Simulation summary

HISS gives O_i in low-density a-InGaZnO4 (ρ = 4.75 g/cm³) (at a site where it rests at charge 0 as a peroxide ion, with O bonded to Ga at 1.84 Å, and O bonded to Zn at 1.90 Å, In at 2.18 Å) (remark: a learned potential made the glass; not checked against measurements, and a related check on crystals missed; one site in one model) a transition level ε(0/-2) measured down from the CBM of 1.18 eV and a transition level ε(0/-2) measured from the VBM of 2.27 eV.

harmonic transition-state theory on optB88-vdW//rev-vdW-DF2 predicts that the reaction cyclo[CH2CH2CH2CH2CH]* → cyclo[CH2CH2CH2CHCH]* + H* on Ni/Si-terminated NiSi(010) (axes b < a < c) (remark: the same calculation in rev-vdW-DF2 missed its lab check on barriers) has a log10 of the rate constant of the forward reaction in s⁻¹ at 200 °C of 3.0, a log10 of the rate constant of the forward reaction in s⁻¹ at 300 °C of 4.8, a log10 of the rate constant of the forward reaction in s⁻¹ at 400 °C of 6.0 and a lg(k_rev/s⁻¹) at 300 °C, site-normalised, unit coverages of 0.8.

PBEsol on HSE06 geometries gives the complex formed by F at an interstitial site and H at an interstitial site (F_i–H_i) in low quartz (SiO2) (charge +1, spin 1/2, about C1 symmetry, nucleus: O with 2 Si at 1.60 to 1.63 Å, 2.45 Å from the atom with the most spin) (remark: HSE06, which gave the structure, may spread the hole too far) an isotropic hyperfine parameter a for ¹⁷O of -0.58 MHz, an anisotropic ¹⁷O hyperfine coupling constant b (A∥ = a + 2b) of -15.4 MHz, an electric quadrupole interaction constant eQV_zz/h of O-17 of -4.55 MHz and a spin density integrated over the atom's Voronoi cell of 0.092 electrons.

scalar-relativistic r²SCAN gives an isolated system of one neutral nickel atom and one neutral gallium atom (pair potential normalized to the Coulomb repulsion of the bare nuclei, lowest electronic state obtained) (remark: not checked against measurements) a Coulomb screening function at an internuclear distance of 1.2 Å of 0.00321, a Coulomb screening function at an internuclear distance of 1.3 Å of 0.00204, a Coulomb screening function at an internuclear distance of 1.4 Å of 0.00124, a Coulomb screening function at an internuclear distance of 1.5 Å of 0.000692, a Coulomb screening function at an internuclear distance of 1.6 Å of 0.000317 and a Coulomb screening function at an internuclear distance of 1.8 Å of -0.000105.

harmonic transition-state theory on optB88-vdW//rev-vdW-DF2 predicts that the reaction CNH2* → NH2* + C* on Si-terminated PtSi(011) (axes b < a < c) (remark: the same calculation in rev-vdW-DF2 missed its lab check on barriers; the surface itself rearranges; a much lower path may exist) has a log10 of the rate constant of the forward reaction in s⁻¹ at 200 °C of -5.0, a log10 of the rate constant of the forward reaction in s⁻¹ at 300 °C of -1.9, a log10 of the rate constant of the forward reaction in s⁻¹ at 400 °C of 0.3 and a lg(k_rev/s⁻¹) at 300 °C, site-normalised, unit coverages of -1.0.

r²SCAN + T-matrix and Boltzmann transport predicts that a B-on-In substitution (B_In) in bixbyite In2O3 (C2-symmetric In site, neutral, B relaxed off the site, like an interstitial beside a vacancy, 1e20 defects/cm³, 300 K, relaxation-time approximation) (remark: this method missed its lab check) has a frequency below which phonons carry 50% of the heat of 1.2 THz and a cutoff phonon mean free path for 50% accumulation of κ_lat of 170 nm.

r²SCAN-D4//ωB97X-D3(BJ) gives the gas-phase ligand exchange Ru(C2H5)Cp(CO)2 + AlCl3 → Ru(C2H5)Cl(CO)2 + AlCpCl2 (remark: not checked against measurements) a 298 K enthalpy of the transition structure for elementary step 1 of 2 on the singlet PES relative to infinitely separated reactants of 32.8 kJ/mol.

transition-state theory on optB88-vdW//r²SCAN+rVV10 predicts that the reaction Hf(NMe2)4 → Hf(NMe2)3* + NMe2* (Hf(NMe2)4 = tetrakis(dimethylamido)hafnium) at a full inhibitor layer of ethanol (bound by EtOH → C2H5O* + ½ H2; 5.9 per nm²), less one molecule per cell, on bare molybdenum(110) (1.54 nm² slab cell, gas phase at 10 Pa) (remark: not checked against measurements; the inhibitors move aside, over an unknown barrier; the reference layer relaxed to a lower form; with estimated vibrations) has a log10[k(250 °C)/s⁻¹] for the adsorbed precursor state reacting of -17.6.

ωB97M-V/C-PCM//B3LYP-D4 with no outer waters and a literature proton hydration energy predicts that the acid–base equilibrium [IrCl(H2O)5]²⁺ ⇌ H⁺ + [IrCl(OH)(H2O)4]⁺ in aqueous medium (remark: the same calculation in ωB97M-V/SMD missed its lab check; a structure keeps a stray imaginary mode) has a −log₁₀ Ka (T = 25 °C) of -5.5.

HSE06 gives La2B3Cl [P-6m2] (r2SCAN structure) a resistivity–mean free path product for transport along a, constant-λ approximation of 57.6 ×10⁻¹⁶ Ω m², a ρλ along the c axis at constant λ of 34.2 ×10⁻¹⁶ Ω m² and a resistivity times electron mean free path (same λ for all states, from the directional mean of the conductivity) of 46.9 ×10⁻¹⁶ Ω m².

ωB97X-D3(BJ) gives the pre-reaction complex of the gas-phase protolysis NbF5 + HCOOH → Nb(HCOO)F4 + HF (multiplicity: singlet) an entropy relative to the separated reactants at 298 K and 1 bar of -160.7 J/(mol K) and a Hirshfeld fragment charge (first reactant) of -0.18 e.

HSE06 on r²SCAN+rVV10 geometries predicts that a vacuum-separated HfO2 (110) slab containing 5 cation planes and constructed from the non-centrosymmetric orthorhombic structure (space group Pca2_1) (polar along c, both faces bare) (remark: not checked against measurements) has a surface energy (mean of both faces) of 1.77 J/m2, an energy with respect to the bulk monoclinic (P21/c) phase of 878.1 meV per cation, an energy of the uncleaved crystal above the bulk monoclinic phase (space group P21/c) of 72.4 meV per cation and a magnitude of the vacuum-level offset between the two faces of 0.10 eV.

B2GP-PLYP-D3(BJ)//ωB97X-D3(BJ) predicts that the gas-phase ion-pair formation e⁻ + Ti(MeCp)F3 → Ti(MeCp)F2⁺ + F⁻ + e⁻ (remark: not checked against measurements) has an Eth (thermochemical, 0 K) of 9.52 eV.

r²SCAN+rVV10 predicts that the etch step (*Si)SiI3 + HF(g) + H2O(g) → *SiH + H2O(g) + SiI3F(g) (HF breaking the last Si-Si back bond, with H2O as the proton's relay) on Si(111):H (1 H per top Si) (cell area 1.15 nm²) (remark: this method missed its lab check on barriers; the saddle covers only part of the step) has a barrier height ΔE‡ above the adsorbed pre-reaction complex of 1.92 eV, an ETS (relative to separated reactants) of 1.08 eV and a reverse barrier height measured from the adsorbed product state of 2.52 eV.

r²SCAN-D4//ωB97X-D3(BJ) gives the gas-phase dissociative electron attachment e⁻ + MoCp2Cl2 → MoCpCl2 + Cp⁻ (remark: not checked against measurements) an Eth (thermochemical, 0 K) of 0.65 eV.

r²SCAN+rVV10 predicts that a free-standing (100) slab of monoclinic (P21/c) ZrO2 with 6 cation layers (adsorbate density 1 HF/28 Å² on each face) (remark: not checked against measurements) has a vertical distance from cation layer 1 to cation layer 2, counted from the surface and averaged over the upper and lower faces of 2.271 angstrom, a vertical distance from cation layer 2 to cation layer 3, counted from the surface and averaged over the upper and lower faces of 2.804 angstrom and a vertical distance from cation layer 3 to cation layer 4, counted from the surface and averaged over the upper and lower faces of 2.259 angstrom.

rev-vdW-DF2//r²SCAN+rVV10 gives the reaction PH2* → PH* + H* (decomposition of an adsorbed fragment; the group's H moves to a surface Ge atom that is bonded to its site, and its P atom bonds to a surface Ge atom that is bonded to its site) at neighbouring atoms of two dimers in one row (Ge-PH2 and Ge-H) on Ge(001) 2×1 surface without co-adsorbates (2.56 nm² supercell) (remark: r2SCAN+rVV10 missed its lab check on barriers) an activation energy of 0.79 eV and a ΔE‡_rev of 0.80 eV.

harmonic transition-state theory on optB88-vdW//rev-vdW-DF2 predicts that scission of surface-bound Zn(C2H5)2 into surface-bound Zn(C2H5) and C2H5 on Ir(111) predosed with Zn to 15.5 atoms/nm² (supercell area of 1.03 nm²) (remark: the same calculation in rev-vdW-DF2 missed its lab check on clean surfaces' barriers; may be too fast, as any rise to the separated fragments isn't counted) has a log10 of the rate constant of the forward reaction in s⁻¹ at 200 °C of 9.9, a log10 of the rate constant of the forward reaction in s⁻¹ at 300 °C of 10.3, a log10 of the rate constant of the forward reaction in s⁻¹ at 400 °C of 10.5 and a reactive sticking coefficient at 300 °C (log10) of -1.2.

DD-PBE0 on HSE06 geometries predicts that a Zn-on-Al substitution (Zn_Al) in alpha-Al2O3 [No. 167] (charge +1, spin 1, about C3 symmetry, nucleus: O with 4 Al at 1.86 to 1.99 Å, 3.81 Å from the atom with the most spin, mean of 3 alike) has an isotropic hyperfine parameter a for ¹⁷O of -1.44 MHz, an anisotropic ¹⁷O hyperfine coupling constant b (A∥ = a + 2b) of -1.38 MHz, an electric quadrupole interaction constant eQV_zz/h of O-17 of 2.33 MHz and a spin density integrated over the atom's Voronoi cell of 0.015 electrons.

r²SCAN+rVV10 predicts that P21/c Hf0.5Zr0.5O2 with 12.5% of the cations replaced by Al, charge-balanced by O vacancies at 3.12% site concentration (-2% biaxial strain relative to the polar phase's (111) plane, lowest-energy orientation for this phase, one Hf14Zr14Al4O62 SQS cell) (remark: not checked against measurements; the monoclinic phase is strongly distorted) has a computed E_gap (counting any defect levels) of 4.10 eV.

RPBE + a Boltzmann size-effect model predicts that cuprostibite (Cu2Sb) (no grain boundaries, completely diffuse surface scattering, orientation average) (remark: not checked against measurements; its bulk resistivity comes from a calculation that missed its lab check) has a thin-film resistivity at 295 K and 5 nm thickness of 23.2 μΩ cm, a thin-film resistivity at 295 K and 10 nm thickness of 17.8 μΩ cm, a thin-film resistivity at 295 K and 20 nm thickness of 14.9 μΩ cm and a thin-film resistivity at 295 K and 50 nm thickness of 13.2 μΩ cm.

PBEsol ΔSCF on HSE06 geometries gives an O atom (bonded to 2 Si at 1.60 to 1.68 Å with an angle of 154°; 2.5 Å from the defect's centre; 0.3 Å into the amorphous SiO2 from the interface) at a regular Si-Si bond with added F (charge -1; 1.2 Å into the Si from the interface) in a stack of nitrided SiO2 on Si(001) (remark: atoms' shifts narrowly missed their lab check; one small model of the interface; atoms move off their sites) an O 1s core-electron binding energy shift (ΔCEBE), zeroed at the interior average of the amorphous SiO2 film without the defect of -1.45 eV, an initial-state contribution to the O 1s core-level shift relative to the mean line position inside defect-free amorphous SiO2 of -0.44 eV and a final-state contribution to the O 1s core-level shift relative to the mean line inside defect-free amorphous SiO2 of -1.01 eV.

LDA gives antipolar orthorhombic (Pbca) HfO2 with Ga on 12.5% of the cation sites and Ta on 12.5% of the cation sites (stress-free, one quasi-random Hf24Ga4Ta4O64 cell) (remark: not checked against measurements) an energy relative to the polar o-phase (Pca2_1) of 3.0 meV per formula unit.

LAK on r²SCAN geometries predicts that an O atom (bonded to 2 Ga and 1 Zn; 3.01 Å from the defect) at an O vacancy (charge 0; the missing O was bonded to 2 Ga and 1 Zn; nearest metals Ga at 1.5 Å, Ga at 1.8 Å, Ga at 3.2 Å, Zn at 3.3 Å and Zn at 3.4 Å) in amorphous 1:1:2 indium-gallium-zinc oxide (remark: such values missed their lab check; a learned potential made the glass; includes a lasting rearrangement of the glass) has a C_Q(¹⁷O) of -3.86 MHz.